Computed values

## hydroxylated monoclinic HfO2(-111), with 2.3 terminal OH and 2.3 bridging OH per nm², reaction O-[C3H9Si]* + MoCl5 → O-MoCl4* + [C3H9Si]Cl at a full inhibitor layer of (dimethylamino)trimethylsilane (bound by SiMe3(NMe2) + H* → SiC3H9* + C2H7N; 3.1 per nm²), less one molecule per cell,, 1.31 nm² cell
r2SCAN+rVV10 results
remark: other bonds change too; the reference layer relaxed to a lower form
qB(reacting O, TS) from Bader charge analysis: -1.11 e
qB(reacting Si, TS) from Bader charge analysis: 2.96 e
qB(reacting Mo, TS) from Bader charge analysis: 2.26 e
qB(reacting Cl, TS) from Bader charge analysis: -0.60 e